Calculated properties

| Crystal | Symmetry | System | Functional | Remark | Defect formation enthalpy ΔH_f [eV] |
|---|---|---|---|---|---|
| NaSb | P2₁/c, #14 | neutral Sb vacancy (site 2 of 2), in the antimony-rich limit, using a cell of 32 atoms | RPBE | doubtful: it includes the strain energy of another functional's geometry | 0.77 |